{"compound": "InGa5P2As4", "space_group": "No. 6", "system": "+1.2% biaxial strain in the (001) plane", "method": "PBEsol", "volume [Å³ per atom]": 23.0}